Calculated properties

formula & space group & functional & calculated occupied-unoccupied gap [eV] \\
\hline
In$_{4}$PAsSb$_{2}$ & #156 & HSE06 & 0.083 \\